- MoCo2B4 (Immm): r2SCAN resistivity temperature coefficient α at room temperature 0.45 % per K, specific electrical resistance at 77 K 0.82 μΩ cm, resistivity of a 8 nm nanowire along the most favorable of the three axes at room temperature 20 μΩ cm, current-weighted average electron MFP ⟨ℓ⟩ at room temperature 15 nm, τ_Drude (300 K) 28 fs, carrier thermal conductivity at room temperature according to the Wiedemann–Franz law 65 W m⁻¹ K⁻¹
- Ca6Sn2ON (Fm-3m): r2SCAN resistivity temperature coefficient α at room temperature 0.37 % per K, specific electrical resistance at 77 K 5.7 μΩ cm, resistivity of a 8 nm nanowire along the most favorable of the three axes at room temperature 59 μΩ cm, current-weighted average electron MFP ⟨ℓ⟩ at room temperature 9.0 nm, τ_Drude (300 K) 16 fs, carrier thermal conductivity at room temperature according to the Wiedemann–Franz law 20 W m⁻¹ K⁻¹
- WGe2 (Pnma): PBEsol + SOC resistivity temperature coefficient α at room temperature 0.38 % per K, specific electrical resistance at 77 K 6.0 μΩ cm, resistivity of a 8 nm nanowire along the most favorable of the three axes at room temperature 87 μΩ cm, current-weighted average electron MFP ⟨ℓ⟩ at room temperature 15 nm, τ_Drude (300 K) 44 fs, carrier thermal conductivity at room temperature according to the Wiedemann–Franz law 16 W m⁻¹ K⁻¹
- HoAu3Al7 (R-3c): r2SCAN resistivity temperature coefficient α at room temperature 0.38 % per K, specific electrical resistance at 77 K 2.5 μΩ cm, resistivity of a 8 nm nanowire along the most favorable of the three axes at room temperature 35 μΩ cm, current-weighted average electron MFP ⟨ℓ⟩ at room temperature 16 nm, τ_Drude (300 K) 21 fs, carrier thermal conductivity at room temperature according to the Wiedemann–Franz law 41 W m⁻¹ K⁻¹